DFT results

| Compound | Space group | Method | Result |
|---|---|---|---|
| Na2Gd2MgSi4O12F2 | P21/c | DFT (r2SCAN) | percentage change in lattice constant a for a volume change of 1% 0.42; Δb/b (%) per 1% ΔV/V 0.36; percent change in lattice parameter c per 1% change in volume 0.22 |
| Cu2O (dicopper oxide) | I41/amd | DFT (r2SCAN) | percentage change in lattice constant a for a volume change of 1% -0.02; percent change in lattice parameter c per 1% change in volume 1.05 |
| Cu2HgSiSe2S2 | Fmm2 | DFT (r2SCAN) | percentage change in lattice constant a for a volume change of 1% 0.36; Δb/b (%) per 1% ΔV/V 0.27; percent change in lattice parameter c per 1% change in volume 0.37 |
| cadmium zinc oxide (CdZn4O5) | I-4m2 | DFT (r2SCAN) | percentage change in lattice constant a for a volume change of 1% 0.36; percent change in lattice parameter c per 1% change in volume 0.28 |
| LaPdSn2 | Cmcm | DFT (r2SCAN) | percentage change in lattice constant a for a volume change of 1% 0.53; Δb/b (%) per 1% ΔV/V 0.13; percent change in lattice parameter c per 1% change in volume 0.34 |
| copper palladium oxide (CuPdO2) | Pmna | DFT (r2SCAN) | percentage change in lattice constant a for a volume change of 1% 0.08; Δb/b (%) per 1% ΔV/V 0.48; percent change in lattice parameter c per 1% change in volume 0.44 |
| Li(O2)4 | R-3m | r2SCAN+rVV10 | percentage change in lattice constant a for a volume change of 1% 0.38; percent change in lattice parameter c per 1% change in volume 0.24 |
| PbMnO(BO3) | Pnma | r2SCAN+U | percentage change in lattice constant a for a volume change of 1% 1.15; Δb/b (%) per 1% ΔV/V 0.19; percent change in lattice parameter c per 1% change in volume -0.34 |
| Ti2VO6 | Pnnm | r2SCAN+U | percentage change in lattice constant a for a volume change of 1% 0.62; Δb/b (%) per 1% ΔV/V 0.21; percent change in lattice parameter c per 1% change in volume 0.17 |
| BaLa2TiN4 | Cmcm | DFT (r2SCAN) | percentage change in lattice constant a for a volume change of 1% 0.34; Δb/b (%) per 1% ΔV/V 0.37; percent change in lattice parameter c per 1% change in volume 0.29 |
| Sb8Te9 | R-3m | r2SCAN+rVV10 | percentage change in lattice constant a for a volume change of 1% 0.15; percent change in lattice parameter c per 1% change in volume 0.70 |
| Ba3Hf2Se7 | I4/mmm | r2SCAN+rVV10 | percentage change in lattice constant a for a volume change of 1% 0.32; percent change in lattice parameter c per 1% change in volume 0.36 |
| SrB4O7 (strontium tetraborate) | Pmn21 | DFT (r2SCAN) | percentage change in lattice constant a for a volume change of 1% 0.37; Δb/b (%) per 1% ΔV/V 0.32; percent change in lattice parameter c per 1% change in volume 0.32 |
| SrMnSbF | P4/nmm | DFT (r2SCAN) | percentage change in lattice constant a for a volume change of 1% 0.27; percent change in lattice parameter c per 1% change in volume 0.46 |
| magnesium cadmium telluride (MgCdTe2) | Pmc21 | r2SCAN+rVV10 | percentage change in lattice constant a for a volume change of 1% 0.34; Δb/b (%) per 1% ΔV/V 0.35; percent change in lattice parameter c per 1% change in volume 0.31 |
| NaMg2(SO3)2(OH)·H2O | P-1 | r2SCAN+rVV10 | percentage change in lattice constant a for a volume change of 1% 0.20; Δb/b (%) per 1% ΔV/V 0.45; percent change in lattice parameter c per 1% change in volume 0.20 |